We ran PBE0-D3(BJ) on r2SCAN+rVV10 geometries on the reaction Si-O + CH3OH → Si-OCH3 + H-O of one molecule with one Si-O bond in a-SiOCN containing 11 at.% H (Si40O40N18C10H14 cell) (a single typical 1.64 Å bond between the attacked Si (bound to 2 O, 2 C) and the leaving O (bound to 2 Si, bond angle 120°)) (remark: not checked against measurements; the glass is a bond-switching model) and found that its energy of the molecule beside the bond before it reacts (relative to the free gas and the empty glass) is -0.73 eV.
When Na on Ga's site in zinc-blende GaAs (space group F-43m) (in its lowest form at each charge) is calculated with DFT-HSE06, the transition level above the valence band top at a hydrostatic volume change of -1.5% (-1/-2) is 0.516 eV, the transition level above the valence band top at a hydrostatic volume change of +1.5% (-1/-2) is 0.497 eV, the transition level above the valence band top at -2% biaxial strain in the (001) plane in the most favourable orientation (-1/-2) is 0.455 eV, the transition level above the valence band top at +2% biaxial strain in the (001) plane in the most favourable orientation (-1/-2) is 0.363 eV, the transition level above the valence band top at -1% strain under uniaxial stress along [110] in the most favourable orientation (-1/-2) is 0.462 eV and the transition level above the valence band top at +1% strain under uniaxial stress along [110] in the most favourable orientation (-1/-2) is 0.476 eV.
We ran r2SCAN + T-matrix and Boltzmann transport on substitutional chromium (Cr_{C}) in C (space group Fd-3m) (charge state +1, 1 unpaired electron, free-carrier scattering neglected, defect concentration 1 × 10²⁰ cm⁻³) (remark: this method missed its lab check on dopants that give free carriers; leaves out scattering by the defect's spin or reorientation; rough, as its electronic state depends on the k-points; sensitive to a small gap between the defect's levels) and found that its mean phonon-defect scattering rate (4 THz) is 4.1 ns⁻¹, its mean phonon-defect scattering rate (6 THz) is 560 ns⁻¹, its mean phonon-defect scattering rate (8 THz) is 130 ns⁻¹, its mean phonon-defect scattering rate (12 THz) is 130 ns⁻¹, its mean phonon-defect scattering rate (16 THz) is 190 ns⁻¹ and its mean phonon-defect scattering rate (24 THz) is 120 ns⁻¹.
When the first transition state in the aqueous cleavage of the Si-C bond of SiF3-CH2Cl (a cluster model of a low-k film, as made or after a plasma) by acid hydrolysis with H3O⁺ (3 further explicit waters, etchant at 1 mol/L, associative path; at this point: Si-O forms and H transfer) is calculated with B3LYP-D4/C-PCM, the Si-C distance (bond to the leaving group) is 1.900 Å, the magnitude of the imaginary frequency is 499 cm-1, the Si-O distance (forming bond) is 1.878 Å and the angle between the forming bond and the bond to the leaving group is 178 degrees.
We ran HISS + one-dimensional multiphonon theory with HSE06 coupling on Ti on Sn's site in rutile SnO2 (space group P42/mnm) (net spin 1 μB at charge +1 and 0 μB at charge 0) (remark: from an extrapolated curve; near or past the s-wave limit, so it only shows fast capture; such values missed their lab check badly, and real capture can be far faster) and found that its direct multiphonon capture cross-section at 300 K (hole capture at charge 0) is 1.6e-14 cm².
We ran harmonic transition-state theory on optB88-vdW//rev-vdW-DF2 on the reaction Rh(CH2CHCH2)(CO)* → Rh(CO)* + CH2CHCH2* on Al/Rh-terminated RhAl(110) precovered with 4.9 AlCl per nm² (1.01 nm² cell) (remark: the same calculation in rev-vdW-DF2 missed its lab check on clean surfaces' barriers) and found that its log10 of the backward rate constant in s⁻¹ (300 °C, per site at unit coverages) is 6.1.
When the gas-phase abstraction Al(CH3)2Cl + NH2 → Al(CH2)(CH3)Cl + NH3 is calculated with ωB97X-D3(BJ), the C-H distance (reacting bond in the first reactant) is 1.10 Å, the C-H Mayer bond order (reacting bond in the first reactant) is 0.93, the Hirshfeld charge on the Al in the first reactant is 0.58 e and the Hirshfeld charge on the C at the reaction site in the first reactant is -0.31 e.
We ran DFT-r2SCAN on cubic BN (F-43m) with Mg on 6.25% of the B sites (5.3×10²¹ cm⁻³) (periodic array of neutral dopants, at the undoped r2SCAN lattice, no spin-orbit coupling) (remark: the same calculation in HSE06 missed its lab check) and found that its calculated change in the band gap on doping (between the host-like band edges) is -0.271 eV.
We ran DD-PBE0 on HSE06 geometries on silicon incorporated on the aluminum sublattice paired with beryllium incorporated on the aluminum sublattice (Si_{Al}–Be_{Al}) in wurtzite AlN (space group P6_3mc) (charge +1, spin 1/2, about Cs symmetry, nucleus: Si with 4 N at 1.77 to 1.78 Å, part of the defect, 4.97 Å from the atom with the most spin) and found that its net spin on the atom (in its Voronoi cell) is 0.001 electrons.
When the transition state for diffusion of F into the ferromagnetic Co(0001) surface (between the most favorable site in the first 2.15 Å below the surface and the most favorable one 2.15–4.3 Å down, 2.1 F atoms/nm²) is calculated with rev-vdW-DF2, the Bader charge of F is -0.72 e.
We ran HISS on B on Si's site with added H near the SiO2/Si(001) interface, model 2 (8.0 Å from interface 1 on the Si side) (remark: one site in one model; not checked against measurements) and found that its passivation reaction energy (negative if exothermic) exchanging atoms with H2 molecules (Fermi level at mid-gap of Si) is 0.40 eV.
We ran DFT-HSE06 on rhenium incorporated on the scandium sublattice (Re_{Sc}) in C-type Sc2O3 (Wyckoff 8a site, 6-fold coordinated by O, mean neighbour distance 2.12 Å) and found that its zero phonon line (electron capture at charge +2) is 3.43 eV, its relaxation energy (electron capture at charge +2) is 1.01 eV, its mean phonon energy (electron capture at charge +2) is 85 meV, its lower bound on the Huang Rhys factor (electron capture at charge +2) is 11.9, its classical barrier to nonradiative capture (electron capture at charge +2) is 1.46 eV and its emission peak if radiative (electron capture at charge +2) is 2.43 eV.
When sigma-5 (210)[001] symmetric tilt grain boundary in fcc Au with H impurity (0.76 nm² per solute atom) is calculated with DFT-r2SCAN (remark: this method missed its lab check), the segregation energy from an interstitial site in bulk Au (negative if bound) (most stable site) is -0.38 eV.
We ran LAK on r2SCAN geometries on a Zn atom (bonded to 4 O and 1 H; to 5 O without the defect; 2.17 Å from the defect) at an O vacancy holding one H (charge -1; as H on metal; the missing O was bonded to 1 In and 2 Zn; nearest metals Zn at 1.2 Å, In at 1.8 Å, Zn at 2.0 Å, Zn at 3.2 Å and Zn at 3.3 Å) in amorphous mixed oxide of indium, gallium and zinc in the atomic proportions 2:1:3 (remark: such values missed their lab check; a learned potential made the glass; it may ionize in a larger cell; metals trap two of the electrons, and in HSE06 such forms are almost never as stable as charge +1) and found that its quadrupole coupling C_Q of ⁶⁷Zn is 11.2 MHz.
When a W atom (bonded to 1 O at 1.95 Å, 1 N at 2.08 Å and 6 W at 2.72 to 3.32 Å; bonded to the added N; in the electrode's outer plane that the polarization points away from) at N on O's site (1.3 Å outside the electrode's outer plane that the polarization points away from) in a stack of W(001)/orthorhombic Hf0.5Zr0.5O2/W(001) stack with 6.0 extra O atoms per nm² is calculated with PBEsol ΔSCF on r2SCAN geometries (remark: atoms' shifts narrowly missed their lab check; one small model of the interface; the stack has a lower, rebuilt form), the core-level W 4f7/2 binding energy (from the Fermi level, calibrated to one measured line) is 31.36 eV, the core-level W 4f binding-energy shift (relative to the mean line inside the electrode without the defect) is 0.31 eV, the initial-state part of the W 4f shift (relative to the mean line inside the electrode without the defect) is 0.41 eV and the final-state (screening) part of the W 4f shift (relative to the mean line inside the electrode without the defect) is -0.10 eV.
When zirconium incorporated on the aluminum sublattice paired with silicon incorporated on the aluminum sublattice (Zr_{Al}–Si_{Al}) in corundum (Al2O3) (energetically preferred configuration in each charge state) is calculated with DFT-r2SCAN (remark: not checked against measurements), the lowest principal value of the elastic dipole (positive if it expands the crystal) (charge 0) is 22.6 eV, the middle principal value of the elastic dipole (positive if it expands the crystal) (charge 0) is 29.8 eV and the highest principal value of the elastic dipole (positive if it expands the crystal) (charge 0) is 29.8 eV.
We ran optB88-vdW//rev-vdW-DF2 on bromine-assisted abstraction N2H4* + Br* → NH2NH* + HBr* on Mo(321) precovered with 6.3 Br per nm² (surface cell area 1.11 nm²) (remark: not checked against measurements) and found that its reaction energy (each species adsorbed separately) is 1.19 eV.
We ran LC-ωPBE-D3(BJ)/SMD//B3LYP-D4 on the aqueous-phase reaction between NH2OH and SiH(OH)(SiH3)2 forming SiH(OH)(ONH2)(SiH3) and SiH4 (un-ionized molecules at 1 M in pure water, without explicit solvation) (remark: checked against only a few measurements) and found that its Gibbs energy of reaction at 25 °C is -85.9 kJ/mol.
We ran HSE06 ΔSCF on r2SCAN+rVV10 geometries on a C atom (in C2H5; bonded to 2 H and C, and to Zn of the surface) of reacted ZnEt2 (split into C2H5Zn (on O) and C2H5 (on Zn)) on hydroxyl-terminated wurtzite ZnO(0001) with bridging OH at a surface density of 5.6 nm⁻² (0.92 nm⁻² coverage) (remark: its lab check passed, but had no case like this; the slab has an unscreened polarization field; the slab's own field lowers the top's lines by roughly 0.2 eV against the substrate's; other products may be lower) and found that its core-level C 1s binding energy (from the vacuum level of the adsorbate-free surface, calibrated to one measured line) is 286.39 eV.
We ran DFT-r2SCAN on interstitial O near the interface of amorphous Al2O3 on amorphous InGaZnO4 (6.0 Å into the amorphous InGaZnO4 from interface 2, bonded to 2 O at charge +2, bonded to 1 Ga + 3 In + 1 Zn at charge -2, Fermi level at the VBM of amorphous InGaZnO4, against O2 molecules) (remark: one site in one model; the defect moves or rebonds away from this site; not checked against measurements) and found that its formation energy (charge 0) is 0.92 eV.
When aqueous-phase Si–H bond scission in SiF3-H by water (aided by H3PO4) (associative attack at 1 molar etchant, with 3 more water molecules included explicitly) is calculated with LC-ωPBE-D3(BJ)/SMD//B3LYP-D4 (remark: this method missed its lab check; the change with temperature is unreliable), the log10 of the Eyring rate per bond in s⁻¹ (80 °C, 1 mol/L of etchant) is 1.3 and the log10 of the Eyring rate per bond in s⁻¹ (160 °C, 1 mol/L of etchant) is 1.8.
We ran DD-RSH-CAM on tin incorporated on the gallium sublattice (Sn_{Ga}) in ordered Ga0.25Al0.75P (space group P-43m) (alloy with an ordered atomic arrangement) (remark: this charge state isn't settled) and found that its distance from the Sn atom to its nearest neighbour, P (charge +1) is 2.49 Å, its displacement of the Sn atom from the lattice site (charge +1) is 0.00 Å, its distance from the Sn atom to its nearest neighbour, P (charge 0) is 2.51 Å and its displacement of the Sn atom from the lattice site (charge 0) is 0.03 Å.
When carbon incorporated on the silicon sublattice (C_{Si}) in beta-Si3N4 (spin magnetic moments of 0 and 1 μB in charge states -2 and -3, respectively) is calculated with DFT-r2SCAN (remark: one charge is never the lowest (negative U); from an extrapolated curve; such values missed their lab check), the relaxation energy (charge -3, from the geometry of charge -2) is 2.62 eV.
We ran DD-RSH-CAM on vanadium incorporated on the germanium sublattice in rutile GeO2 (remark: this method missed its lab check on levels) and found that its emission width at 300 K (hole capture at charge -1) is 0.74 eV.
When the gas-phase protolysis of the aluminum complex Al(CH3CH(CH3)O)(CH3)F by HF to give Al(CH3CH(CH3)O)F2 + CH4 is calculated with transition-state theory with Eckart tunneling on PW6B95-D3(BJ)//ωB97X-D3(BJ) (remark: the same calculation in ωB97M-V missed its lab check on rates; overstated, as the saddle lies below the reactants), the log10 of the rate constant in cm³ molecule⁻¹ s⁻¹ (100 °C, high-pressure limit) is -11.6, the log10 of the rate constant in cm³ molecule⁻¹ s⁻¹ (200 °C, high-pressure limit) is -11.9, the log10 of the rate constant in cm³ molecule⁻¹ s⁻¹ (300 °C, high-pressure limit) is -12.1 and the log10 of the rate constant in cm³ molecule⁻¹ s⁻¹ (400 °C, high-pressure limit) is -12.2.
We ran ωB97M-V/SMD//B3LYP-D4 on the intermediate in the aqueous oxidation of the Si-H bond of Si(SiH3)F2-H (a cluster model of silicon) by H2O2 with HF (3 further explicit waters, etchant at 1 mol/L, its parts already together, multistep oxidation; at this point: adduct) and found that its Si-H Wiberg bond order (bond to the leaving group) is 0.84, its intrinsic atomic orbital charge on the central Si is 1.32 e, its intrinsic atomic orbital charge on the leaving H is -0.21 e and its Si-O Wiberg bond order (new bond) is 0.48.
When the elementary step SiH3CH3* → SiH2CH3* + H* on the Si-terminated (111) surface of NiSi2 at a preadsorbed Si coverage of 15.6 nm⁻² (surface cell area 1.15 nm²) is calculated with optB88-vdW//rev-vdW-DF2 (remark: the same calculation in rev-vdW-DF2 missed its lab check on clean surfaces' barriers), the activation barrier from the adsorbed reactant is 0.86 eV, the energy of the transition state relative to the gas-phase reactant is 0.56 eV and the energy of the transition state less that on the clean surface, both relative to the gas is 0.09 eV.
We ran DFT-HSE06 on a vacancy on the indium sublattice paired with tin incorporated on the indium sublattice (V_{In}–Sn_{In}) in c-In2O3 (6-fold O-coordinated In site (mean distance 2.18 Å) and 6-fold O-coordinated In site (mean distance 2.19 Å), total magnetic moment 2 μB for q = +2 and 1 μB for q = +1) (remark: such values missed their lab check) and found that its emission width at 0 K (electron capture at charge +2) is 0.48 eV.
We ran DFT-r2SCAN on cleavage along a (0001) plane doped with Fe at Ru sites in Ru (space group P6_3/mmc) (3.95 Fe atoms/nm² (1 per 4 primitive surface cells), charge-neutral supercell, cleaved between atomic layers 2.13 Å apart) and found that its traction (at a rigid opening of 2.2 Å) is 7.42 GPa.
We ran HISS on C on O's site in MgO (space group Fm-3m) (net spin 1 μB at charge +3 and 2 μB at charge +2, in a metastable form at charge +3) (remark: it has rearranged away from the named sites; one charge is never the lowest (negative U); one vibration describes it poorly; such barriers missed their lab check, and real ones can be far lower) and found that its Marcus capture barrier (electron capture at charge +3) is 1.50 eV, its classical capture barrier from the configuration-coordinate curves (hole capture at charge +2) is 0.01 eV and its Marcus capture barrier (hole capture at charge +2) is 0.03 eV.
We ran RPBE on a single In atom adsorbed on W(110) (remark: the same calculation in r2SCAN+rVV10 missed its lab check on metal adatoms) and found that its adsorption energy from the free atom (negative if bound) is -2.606 eV.
We ran r2SCAN on r2SCAN+rVV10 geometries on intact adsorbed Hf(NEtMe)4 on α-cristobalite SiO2(101) with 4.9 F per nm² (coverage 0.61 per nm²) and found that its shift of the vacuum level by the adsorbate (relative to the adsorbate-free surface) is -1.00 eV.